DFT results

Task: estimate the vdW-DF3-opt1 result for a sheet of PtSe2.
Answer: E_vac − E_CBM 4.52 eV

Task: estimate the DFT-r2SCAN result for V2Ta (10-10) in P6_3/mmc (8.7 Å film).
Answer: calculated band gap 0.00 eV
When bulk V2Ta (C14, P63/mmc) is measured, the band gap is 0 eV (a metal, no gap).

Task: estimate the r2SCAN+D3(BJ) result for a 2D sheet of TeAsCl in P6_3mc (1 layer).
Answer: heat of formation -0.29 eV atom⁻¹

Q: What does DFT-PBEsol give for a P-on-Te substitution (3-fold site) in Chevrel-phase Mo3Te4 (1 in 16)?
A: The substitution energy is 0.79 eV.

Task: estimate the DFT-HSE06 result for the (100) surface of HfTi2N in Cmmm (9.1 Å film).
Answer: calculated band gap 0.00 eV

Q: What does r2SCAN+D3(BJ)-ATM give for the (11-20) surface of MgCuP in P63mc (11.8 Å film)?
A: The E_vac − E_VBM is 3.79 eV.

Q: What does MACE-MPA-0 (machine-learned potential) give for Ta4NbW3Ir2 in Amm2?
A: The highest Γ-point phonon frequency of the simulation cell is 208.3 1/cm.

Task: estimate the rVV10 result for a 2D sheet of VHgO3 in P-1 (1 layer).
Answer: electron effective mass 1.39 m0